With PBEsol, we obtain for Mo₂PtNi (Pmm2) (constrained to the Mo₂PtAg lattice) an electronic DOS in a window of about ±0.2 eV centered on the Fermi energy of 0.907 states/eV per atom, a mean magnitude of the group velocity on the Fermi surface of 3.057 10⁵ m/s, a Drude plasma energy ħω_p averaged over directions of 4.681 eV and a direction-averaged ρλ of 9.575 10⁻¹⁶ Ω m².
With optPBE-vdW, we obtain for SrAgAuGe₂ (I4̄m2) an electronic DOS in a window of about ±0.2 eV centered on the Fermi energy of 0.325 states/eV per atom.
With N12, we obtain for Al₅N₂P₂Sb (R3m) (remark: doubtful) an electronic DOS in a window of about ±0.2 eV centered on the Fermi energy of 0.252 states/eV per atom.
With GAM, we obtain for Y2AgSn (P4/mmm) (remark: doubtful: it relaxed to a cell whose proportions differ from the given one's by over 8%) an electronic DOS in a window of about ±0.2 eV centered on the Fermi energy of 0.873 states/eV per atom, a mean magnitude of the group velocity on the Fermi surface of 3.009 10⁵ m/s, a Drude plasma energy ħω_p averaged over directions of 3.346 eV, a bare in-plane plasma frequency ωp,ab of 3.491 eV, an unscreened plasma frequency along c of 3.036 eV and a direction-averaged ρλ of 18.08 10⁻¹⁶ Ω m².
With r²SCAN, we obtain for Nb₂Pd (Fmmm) an electronic DOS in a window of about ±0.2 eV centered on the Fermi energy of 0.679 states/eV per atom and a mean magnitude of the group velocity on the Fermi surface of 5.270 10⁵ m/s.
With HSE06, we obtain for TiCu₄Al (Cmmm) an electronic DOS in a window of about ±0.2 eV centered on the Fermi energy of 0.225 states/eV per atom.
With HISS, we obtain for Ti₆Al₂C (P4/mmm) an electronic DOS in a window of about ±0.2 eV centered on the Fermi energy of 0.563 states/eV per atom.
With vdW-DF-cx, we obtain for ordered Mo₀.₆₂₅W₀.₃₇₅ (P4/mmm) an electronic DOS in a window of about ±0.2 eV centered on the Fermi energy of 0.505 states/eV per atom.
With v2-sregTM, we obtain for Sc₂TiAlN (P4/mmm) an electronic DOS in a window of about ±0.2 eV centered on the Fermi energy of 0.668 states/eV per atom.
With HSE06, we obtain for CdNbAu₂ (P4/mmm) an electronic DOS in a window of about ±0.2 eV centered on the Fermi energy of 0.519 states/eV per atom, a mean magnitude of the group velocity on the Fermi surface of 7.038 10⁵ m/s, a polycrystalline shear modulus in the Voigt-Reuss-Hill approximation of 39.72 GPa, a Hill-averaged Young's modulus of 108.5 GPa, an elastic modulus C11 of 169.4 GPa and an elastic modulus C12 of 116.6 GPa.
With MS-PBEl, we obtain for Ru₄NiPdAl₄ (Amm2) an electronic DOS in a window of about ±0.2 eV centered on the Fermi energy of 1.017 states/eV per atom.
With PBEsol+SOC, we obtain for RuPt₃ (Pmmm) an electronic DOS in a window of about ±0.2 eV centered on the Fermi energy of 1.302 states/eV per atom and a mean magnitude of the group velocity on the Fermi surface of 3.013 10⁵ m/s.
Calculations on MoIr (Cmmm) with HSE06 yield an electronic DOS in a window of about ±0.2 eV centered on the Fermi energy of 0.611 states/eV per atom and a mean magnitude of the group velocity on the Fermi surface of 4.619 10⁵ m/s.
Calculations on MnRuPtAl (F4̄3m) with mBEEF yield an electronic DOS in a window of about ±0.2 eV centered on the Fermi energy of 0.550 states/eV per atom, a mean magnitude of the group velocity on the Fermi surface of 3.168 10⁵ m/s, a spin polarization near EF of 83.86 % and a largest atomic spin magnetic moment of 3.781 Bohr magnetons.
With MS1, we obtain for Mg₂PtPd (P4/mmm) an electronic DOS in a window of about ±0.2 eV centered on the Fermi energy of 0.204 states/eV per atom and a mean magnitude of the group velocity on the Fermi surface of 11.65 10⁵ m/s.
Calculations on ordered AuIn₀.₅Al₁.₅ (P4̄m2) with optB88-vdW yield an electronic DOS in a window of about ±0.2 eV centered on the Fermi energy of 0.295 states/eV per atom.
With HSE06, we obtain for BaLa₃Pd (Pm3̄m) an electronic DOS in a window of about ±0.2 eV centered on the Fermi energy of 1.993 states/eV per atom.
With optB88-vdW, we obtain for Mg₅Pd (P6̄2m) an electronic DOS in a window of about ±0.2 eV centered on the Fermi energy of 0.363 states/eV per atom.
Calculations on CaLaPd₂As₂ (P3̄m1) (+1.2% strain applied along the [112̄0] axis) with r2SCAN+D3(BJ) yield an electronic DOS in a window of about ±0.2 eV centered on the Fermi energy of 0.270 states/eV per atom, a strain energy of 0.837 meV per atom and a longitudinal stress in uniaxial tension (+) or compression (−) of 1.232 GPa.
Calculations on Ti₂Zn₂Sn (Cmmm) (constrained to the Sc₂Zn₂Sn lattice) with vdW-DF3-opt1 yield an electronic DOS in a window of about ±0.2 eV centered on the Fermi energy of 0.792 states/eV per atom.
Calculations on ZrRuPdSi2 (I-4m2) with PBEsol yield an electronic DOS in a window of about ±0.2 eV centered on the Fermi energy of 0.416 states/eV per atom, a polycrystalline shear modulus in the Voigt-Reuss-Hill approximation of 92.89 GPa, a Hill-averaged Young's modulus of 240.6 GPa, an elastic modulus C11 of 301.8 GPa, an elastic modulus C12 of 145.9 GPa and an elastic modulus C13 of 131.8 GPa.
Calculations on WC2 (R-3m) with PBEsol yield an electronic DOS in a window of about ±0.2 eV centered on the Fermi energy of 0.248 states/eV per atom.
With PBEsol, we obtain for Sn₂Si₂CGe₃ (Amm2) an electronic DOS in a window of about ±0.2 eV centered on the Fermi energy of 0.171 states/eV per atom, a polycrystalline shear modulus in the Voigt-Reuss-Hill approximation of 35.83 GPa, a Hill-averaged Young's modulus of 92.55 GPa, a Hill-averaged Poisson ratio of 0.291, a Vickers hardness (empirical model) of 5.411 GPa and an isotropic aggregate VP of 4.884 km/s.
Calculations on ZrNi2Si2 (I4/mmm) (at 7.5 GPa) with PBEsol yield an electronic DOS in a window of about ±0.2 eV centered on the Fermi energy of 0.581 states/eV per atom, a polycrystalline shear modulus in the Voigt-Reuss-Hill approximation of 98.13 GPa, a Hill-averaged Young's modulus of 255.9 GPa, an elastic modulus C11 of 313.6 GPa, an elastic modulus C12 of 143.2 GPa and an elastic modulus C13 of 178.7 GPa.
Calculations on WC-type hafnium monosulfide with MS1 yield an electronic DOS in a window of about ±0.2 eV centered on the Fermi energy of 0.065 states/eV per atom.
With N12, we obtain for GaH₃ (gallane) (Immm) (constrained to the AlH₃ lattice) an electronic DOS in a window of about ±0.2 eV centered on the Fermi energy of 0.123 states/eV per atom.
Calculations on TaFePtPd (I4̄m2) with rVV10+SOC yield an electronic DOS in a window of about ±0.2 eV centered on the Fermi energy of 1.069 states/eV per atom, a largest atomic spin magnetic moment of 2.029 Bohr magnetons and a largest single-atom μ_orb (magnitude) of 0.081 Bohr magnetons.
With MS1, we obtain for GaB₃As₃P (P3m1) an electronic DOS in a window of about ±0.2 eV centered on the Fermi energy of 0.091 states/eV per atom.
Calculations on LiAgIn₂ (Fm3̄m) with r²SCAN yield an electronic DOS in a window of about ±0.2 eV centered on the Fermi energy of 0.282 states/eV per atom, a mean magnitude of the group velocity on the Fermi surface of 13.11 10⁵ m/s, a Drude plasma energy ħω_p averaged over directions of 7.852 eV and a direction-averaged ρλ of 10.49 10⁻¹⁶ Ω m².
With r2SCAN+rVV10, we obtain for Mo₃CuAl₂ (P2/m) an electronic DOS in a window of about ±0.2 eV centered on the Fermi energy of 0.485 states/eV per atom.
Calculations on Sc2ZrIn (P4/mmm) (+1% biaxial strain in the (001) plane) with mBEEF yield an electronic DOS in a window of about ±0.2 eV centered on the Fermi energy of 0.867 states/eV per atom, a mean magnitude of the group velocity on the Fermi surface of 3.228 10⁵ m/s, a strain energy of 0.826 meV per atom and an average in-plane normal stress (+ tensile, − compressive) of 0.730 GPa.
Calculations on PdPt₅Ag₂ (Immm) with r2SCAN+SOC yield an electronic DOS in a window of about ±0.2 eV centered on the Fermi energy of 0.856 states/eV per atom.